First-principles data

Task: estimate the r2SCAN result for MgCdZn₂S₄ in I4̄2m, no. 121 (+0.75% uniaxial strain along [110]).
Answer: low-frequency dielectric constant 8

Task: estimate the PBEsol result for BiTaO₄ (bismuth orthotantalate) in Cmc2₁, no. 36.
Answer: low-frequency dielectric constant 110
Experiment gives BiTaO4 (phase not stated) a static permittivity of 43.5 (ceramic, at microwave frequency).

Task: estimate the r2SCAN result for zircon-type lutetium vanadate (at 6 GPa).
Answer: low-frequency dielectric constant 11

Q: What does r2SCAN give for MgPb₃Ga₄O₁₀ in P1, no. 1?
A: The low-frequency dielectric constant is 14.

Task: estimate the PBEsol result for In₃Al₄P₇ in R3m, no. 160 (+3.6% uniaxial strain along [1-100]).
Answer: low-frequency dielectric constant 12

Q: What does r²SCAN+D3(BJ)-ATM give for LiNbO3-type ZnTiO3 in R3c (-1.5% uniaxial strain along [0001])?
A: The low-frequency dielectric constant is 35.
When unstrained ZnTiO3 (ilmenite, R-3) is measured, the static permittivity is 21 (ceramic, microwave, about 10 GHz).

Q: What does PBEsol give for Ti₃N₂O₃ in Cmcm, no. 63?
A: The low-frequency dielectric constant is 41.

Task: estimate the PBEsol result for CaCdV₂O₇ in C2, no. 5.
Answer: low-frequency dielectric constant 11

Task: estimate the PBEsol result for CsLiCdO2 in P3m1.
Answer: low-frequency dielectric constant 15

Task: estimate the PBEsol result for Zn₃InGaO₆ in R3m, no. 160 (remark: doubtful).
Answer: low-frequency dielectric constant 11

Q: What does r2SCAN give for In₂PbBr₆ in R3, no. 146?
A: The low-frequency dielectric constant is 16.

Task: estimate the r2SCAN result for Ag₃NbSe₃Te in R3m, no. 160.
Answer: low-frequency dielectric constant 6